Simulation summary

K4CdZnSn2 [C2/m], C2/m-type order, 33% pairs of dissimilar atoms / PBEsol / total energy with respect to the C2/m configuration with 100% unlike-atom pairs: 0.052 meV per atom